First-principles data

With r2SCAN+rVV10, we obtain for a surface O atom (bonded to 2 Si, and to Al of the adsorbate; 1.3 Å below the adsorbate-free surface's top heavy atom) beside intact adsorbed AlMe2(OiPr) on α-cristobalite SiO2(101) with 4.9 F per nm² (coverage 0.61 per nm²) a shortest bond length O-Si of 1.63 Å, a longest bond length O-Si of 1.89 Å and a bond length O-Al (to the adsorbate) of 1.88 Å.